Within HSE06, TiCr2 (Fd-3m) (+3% biaxial strain in the (001) plane) is found to have a calculated E_gap of 0.00 eV.

trigonal WMo2S5Se (No. 156) was studied in vdW-DF2, where its formation enthalpy equals -0.84 eV/atom.

cubic VWTaRu (No. 216) was studied in r2SCAN, where its formation enthalpy equals -0.07 eV/atom.

Within PBEsol, monoclinic RbK3Zn2As2H2 (No. 6) (-2.4% [001] uniaxial strain) is found to have a total energy per atom referenced to zero strain of 0.973 meV per atom and an axial stress under uniaxial loading (tensile positive) of -0.499 GPa.